Computed values

formula  space group  case  theory  remark  highest zone-center phonon frequency [cm⁻¹]
antiperovskite Mn₄N  Pm3̄m, No. 221  +1.5% strain along the [001] axis, no transverse cell relaxation  HSE06  without LO-TO splitting  549
Ag₂ZnCd  I4̄m2, No. 119  -  PBEsol  without LO-TO splitting  161